| Compound | Symmetry | System | Theory | Remark | Result |
|---|---|---|---|---|---|
| KAgC2 | P4/mmm | -1.5% biaxial strain in the (110) plane | LDA | - | average volume per atom 21.4 Å³ per atom |
| Cs2Se2O5 | P1 | - | SevenNet-l3i5 (machine-learned potential) | - | average volume per atom 27.7 Å³ per atom |
| tetragonal KAlS2 | No. 122 | - | MN15-L | - | electron effective mass 0.35 m₀ |
| ZnCN2 | I-42d | at 6 GPa | HSE06 | - | theoretical minimum direct energy gap 5.341 eV |
| orthorhombic MgZn2SSe2 | No. 36 | - | PET-MAD-S 1.6 (machine-learned potential) | without LO-TO splitting | highest optical phonon frequency at Γ 339 cm^-1 |
| orthorhombic SnSi4C | No. 44 | - | WC | - | density of states N(E) averaged over approximately E_F ± 0.2 eV 0.179 states/eV per atom |
| orthorhombic CaAg3Al2 | No. 65 | - | HSE06 | - | min. optical phonon freq. at Γ (imag. as negative) 64.95 cm^-1 |
| hexagonal Ni3In2Bi | No. 191 | - | PBEsol | - | density of states N(E) averaged over approximately E_F ± 0.2 eV 0.679 states/eV per atom; isotropic shear modulus μ (Hill approximation) 44.05 GPa; modulus of elasticity (Hill average) 117.2 GPa; elastic tensor component C11 171.8 GPa; elastic tensor component C12 107.9 GPa; elastic tensor component C13 71.46 GPa |
| hexagonal MoP (molybdenum monophosphide) | No. 187 | +2.25% shear, axes [11-20] and [1-100] | vdW-DF-C09 | - | min. optical phonon freq. at Γ (imag. as negative) 409.7 cm^-1 |
| In3AlSe6 | R3 | -0.75% biaxial strain in the (0001) plane | r²SCAN | - | relative change in the (0001) interplanar spacing 0.599 % |
| Hf2GeS4Se2 | Cm | - | B3LYP | - | theoretical band gap 1.39 eV |
| rhombohedral BaAg3Si | No. 160 | - | PET-MAD-S 1.6 (machine-learned potential) | without LO-TO splitting | highest optical phonon frequency at Γ 287 cm^-1 |
| rhombohedral CuAl4Si | No. 166 | using the PtAl4Si cell parameters | LDA | - | density of states N(E) averaged over approximately E_F ± 0.2 eV 0.320 states/eV per atom |
| Mg2SnSiP4 | I-4 | - | GLLB-SC | - | electron effective mass 0.54 m₀ |
| orthorhombic CaLa2PtAl3Ge2 | No. 38 | - | r²SCAN | - | average volume per atom 22.0 Å³ per atom |
| cubic NiAlP | No. 216 | - | HSE06 | - | Poisson's ratio ν_H in the Hill approximation 0.349; longitudinal wave velocity of the polycrystalline aggregate 6.763 km s⁻¹; S-wave velocity of the polycrystalline material 3.253 km s⁻¹; Debye temperature Θ_D from the average sound velocity 460.0 K |
| rhombohedral InBiTe2 | No. 166 | - | PBEsol | - | compression modulus 38 GPa |
| rhombohedral KB2BiO6 | No. 148 | - | PBEsol | - | compression modulus 51 GPa |
| orthorhombic ZrSbSe | No. 71 | - | LDA | without LO-TO splitting | highest optical phonon frequency at Γ 254 cm^-1 |
| rhombohedral SrNiCuZn | No. 160 | - | PET-OMat-S (machine-learned potential) | - | elastic tensor component C44 12.42 GPa; Poisson's ratio ν_H in the Hill approximation 0.308; longitudinal wave velocity of the polycrystalline aggregate 3.916 km s⁻¹; S-wave velocity of the polycrystalline material 2.061 km s⁻¹; Debye temperature Θ_D from the average sound velocity 251.2 K |
| orthorhombic K2PtSe2 | No. 36 | - | r²SCAN | - | min. optical phonon freq. at Γ (imag. as negative) 17.03 cm^-1; average ε_∞ 5.354; direction-averaged n(0) 2.314 |
| trigonal ZrReSeTe3 | No. 156 | - | r2SCAN+rVV10 | - | average volume per atom 26.9 Å³ per atom |
| monoclinic CsGaSe2 | No. 15 | 1 GPa | PBEsol | - | static dielectric constant κ 8.6 |
| chalcopyrite BeSiN2 | I-42d | +1% biaxial strain in the (110) plane | PBEsol | - | theoretical band gap 3.41 eV |